RPBE//r2SCAN+rVV10 gives the reaction O-W(NtBu)2(NMe2)* + H2S → O-W(NtBu)2(SH)* + HNMe2 (co-reactant's ligand exchange; following O-H* + W(NtBu)2(NMe2)2 → O-W(NtBu)2(NMe2)* + HNMe2; the grafted W is bonded to one O of the surface) on OH-terminated α-cristobalite SiO2(101) with 4.9 OH nm⁻² as single silanols (slab area 1.63 nm² per cell) (remark: r2SCAN+rVV10 missed its lab check on barriers; a lower path may exist) an activation energy from the adsorbed state of 1.31 eV, a transition state energy ETS referenced to the non-interacting reactants of 1.25 eV and a reverse barrier from the adsorbed products of 1.06 eV.
DFT (r2SCAN) gives Ta on Hf's site next to interstitial H in monoclinic HfO2 [P21/c] (in its lowest form at each charge) (remark: the pair may not be bound; not checked against measurements) a minimum eigenvalue of the elastic dipole tensor P(q = +2), electron chemical potential at the VBM (positive for a defect that expands the host) of -9.0 eV, an intermediate principal value of the elastic dipole tensor (positive = expansive) for charge state +2, Fermi level at the VBM of -2.0 eV and a maximum eigenvalue of the elastic dipole tensor Pij for q = +2 and EF = E_VBM (positive = expansive) of 2.2 eV.